{"compound": "Sr2UCu2S5", "space_group": "C2/m", "method": "DFT-r2SCAN", "maximum local spin moment [μB]": 1.932}